First-principles data

ωB97X-D3(BJ) run on gas-phase oxidative addition of Si2H6 to Ru(tmm)(CO)2 to give Ru(SiH3)2(tmm)(CO)2, tmm: trimethylenemethane finished: Hirshfeld stockholder charge of the first reactant's ruthenium atom = 0.34 e, length of the reacting Si–Si bond in the second reactant = 2.33 Å, Si-Si Mayer bond order (reacting bond, second reactant) = 0.95, Hirshfeld atomic charge of Si at the reaction center in reactant 2 = 0.2 e
ωB97X-D3(BJ) run on the reactant complex of the gas-phase reaction WCl5 + cyclo[CH2SiH2CH2SiH2] → W(CH2SiH2CH2SiH2Cl)Cl4, doublet; second reactant: a molecular model of a carbosilane ring of two Si; surface modeled: a low-k organosilicate finished: entropy relative to the separated reactants at 298 K and 1 bar = -169.4 J/(mol K), r(W–Si) for the extra bond linking the two reactants = 3.24 Å, W–Si Mayer BO (additional inter-reactant bond) = 0.17, r(W–H) for the extra bond linking the two reactants = 1.94 Å, W–H Mayer BO (additional inter-reactant bond) = 0.30, q_Hirshfeld (first reactant fragment) = -0.10 e
B3LYP-D4/C-PCM run on second transition state in the aqueous oxidation of the Ge-Si bond of GeH3-SiH3 (a cluster model of SiGe) by H2O2, 3 further explicit waters, etchant at 1 mol/L, multistep oxidation; at this point: Ge-O forms, Ge-Si breaks, O-O breaks and H transfer finished: length of the Ge–Si bond to the leaving group = 2.505 Å, magnitude of the imaginary wavenumber = 534 cm^-1, incipient Ge–O bond length = 2.630 Å, forming bond–leaving group bond angle = 41 deg
r2SCAN + T-matrix and Boltzmann transport run on AlSb (aluminum antimonide), Sb-site Sn, charge -1, defect conc. 1E20 cm-3, w/o free-carrier scattering (remark: this method missed its lab check on dopants that give free carriers; the change in the bonds probably reaches beyond the atoms calculated) finished: κL (300 K, defect mass perturbation only) = 62.6 W m-1 K-1